DFT results

DFT (r2SCAN) predicts that orthorhombic Li2IrTeSe5 in Cmmm, no. 65 has a net moment of 0.00 μB per atom.
DFT (r2SCAN) gives LaCu2Au4 in R-3m a net moment of 0.00 μB per atom.
DFT (r2SCAN) predicts that MgMnN2 in I-42d has a net moment of 0.00 μB per atom.
DFT (r2SCAN) predicts that orthorhombic CaRhAl in Cmcm, no. 63 has a net moment of 0.00 μB per atom.